DFT results

YScN2 (P4/mmm, No. 123)
functional: PBEsol
remark: without LO-TO splitting
maximum zone-center phonon frequency (no LO-TO splitting): 525 cm^-1

In2BP2As (Imm2, No. 44)
functional: PET-OMAD-S (machine-learned potential)
remark: without LO-TO splitting
maximum zone-center phonon frequency (no LO-TO splitting): 698 cm^-1

ordered Ge0.75Si0.25 (P63mc, No. 186)
functional: PET-OMat-S (machine-learned potential)
remark: without LO-TO splitting
maximum zone-center phonon frequency (no LO-TO splitting): 381 cm^-1

TaTiN2 (P4/mmm, No. 123), under biaxial strain of +2.4% in the (001) plane
functional: revPBE
remark: without LO-TO splitting
maximum zone-center phonon frequency (no LO-TO splitting): 527 cm^-1